| Compound | Symmetry | Theory | Computed band-gap energy [eV] |
|---|---|---|---|
| Rb5Fe3O6 | I-42d, tetragonal | r²SCAN+U | 2.51 |
| K4EuP2S8 | Ibam, orthorhombic | HSE06 | 2.65 |
| Ba3CaY3Te8 | R-3m | r²SCAN+rVV10 | 0.00 |
| Rb2AgVSe4 | Fddd | HSE06 | 1.97 |
| Na2CaPbF8 | Pmmm | HSE06 | 3.11 |
| Tl4CrSe4 | C2/m, monoclinic | HSE06 | 0.00 |
| CsTlCeF6 | P312, trigonal | HSE06 | 3.71 |
| SrAg(SeO3)2 | C2/c | r2SCAN | 0.91 |